Formula; Symmetry; Case; Theory; Result
PdCrSb2 (palladium chromium antimonide); -; slab model of the (10-10) surface, about 7 Å thick, with Si for the outermost Sb; GGA-PBEsol; magnetic moment 0.8 Bohr magnetons per atom
SnSSe; Cm, #8; -; r2SCAN+D3(BJ); computed minimum direct energy gap 1.101 eV
SrGa2H2 (strontium gallium hydride); P-3m1, #164; neutral hydrogen interstitial, 30-atom cell, from the pure elements; PET-MAD-S 1.6 (machine-learned potential); E_f 1.0 eV
La-Ni-In compound La2Ni2In; P4/mbm, #127; (1 0 1)-oriented surface, 6.9 Å film; GGA-PBE; work function Φ 3.0 eV